Calculated properties

compound & symmetry & case & method & remark & result \\
\hline
Li2Sn5 & P4/mbm & r2SCAN structure & DFT-PBEsol & - & a-axis ρ₀λ figure of merit in the constant-mean-free-path approximation 9.89 ×10⁻¹⁶ Ω m²; ρ₀λ product along c (constant mean free path approximation) 9.42 ×10⁻¹⁶ Ω m²; ρ×λ figure of merit (constant mean free path, from the isotropic average of the conductivity tensor) 9.73 ×10⁻¹⁶ Ω m² \\
GaPtSc & #62 & - & DFT-r2SCAN & not checked against measurements & a-axis ρ₀λ figure of merit in the constant-mean-free-path approximation 9.64 ×10⁻¹⁶ Ω m²; ρ₀λ product along b (constant mean free path approximation) 13.5 ×10⁻¹⁶ Ω m²; ρ₀λ product along c (constant mean free path approximation) 22.9 ×10⁻¹⁶ Ω m²; directionally averaged resistivity–mean free path product, constant-λ approximation 13.5 ×10⁻¹⁶ Ω m² \\